{"compound": "C15H15NO4", "space_group": "P-1", "method": "r²SCAN+rVV10", "closest H–O contact distance [Å]": 0.99, "closest C–H contact distance [Å]": 1.08, "closest C–O contact distance [Å]": 1.23, "closest C–N contact distance [Å]": 1.33}
{"compound": "Ba2LaAg5O6", "space_group": "C2/m", "method": "DFT-r2SCAN", "closest Ag–O contact distance [Å]": 2.03, "closest La–O contact distance [Å]": 2.41, "closest Ba–O contact distance [Å]": 2.69}
{"compound": "YCo2Sb2", "space_group": "P4/nmm", "method": "DFT-r2SCAN", "closest Co–Sb contact distance [Å]": 2.45, "closest Y–Co contact distance [Å]": 3.21}
{"compound": "K3Ce2AcSe6", "space_group": "C2/m", "method": "r²SCAN+rVV10", "closest Ce–Se contact distance [Å]": 3.00, "closest Ac–Se contact distance [Å]": 3.10, "closest K–Se contact distance [Å]": 3.28}